Ge–H cleavage of GeH(GeH3)F-H by HF2⁻ (germanium cluster model, aqueous), adduct-free direct pathway, 1 M etchant, 3 added explicit waters by PBE0-D3(BJ)/SMD//B3LYP-D4 (remark: this method missed its lab check; ωB97M-V's barriers for Ge and SiGe are far above those from measured etch rates) => Gibbs energy barrier at 25 °C (largest rise from the reactants or any minimum reached first) 124.4 kJ/mol, log10 of the Eyring rate per bond in s⁻¹ (25 °C, 1 mol/L of etchant) -9.0
amorphous oxide of In and Zn in the atomic ratio 1:5, Zn atom (bonded to 4 O at 1.91 to 2.03 Å), quenched sample no. 1, free of defects by r2SCAN meta-GGA (remark: such values missed their lab check; a learned potential made the glass) => quadrupole coupling C_Q of ⁶⁷Zn 22.5 MHz, field-gradient asymmetry η 0.67
amorphous SiN:H containing 20 at.% hydrogen (modeled as Si44N62H26), reaction Si-N + CH3OH → Si-OCH3 + H-N of one molecule with one Si-N bond, at one 1.79 Å bond picked for a low transition state, with the attacked Si bonded to 1 H and 3 N, and the leaving N to 1 H and 2 Si at angles of 119° and 126° to the bond, with the molecule beside it, before it reacts by r²SCAN+rVV10 (remark: the glass is a bond-switching model) => Bader charge of the attacked Si 3.00 e, Bader charge of the leaving N -1.94 e, Bader charge of the molecule's O -1.21 e, Bader charge of the transferred H 0.63 e
O3 adsorbate on the (0001) surface of α-quartz SiO2 with a geminal silanol coverage of 9.7 per nm², intact molecule, surface coverage 0.70 nm^-2 by rev-vdW-DF2//r²SCAN+rVV10 (remark: the same calculation in r2SCAN+rVV10 missed its lab check) => adsorption energy (negative if bound) -0.17 eV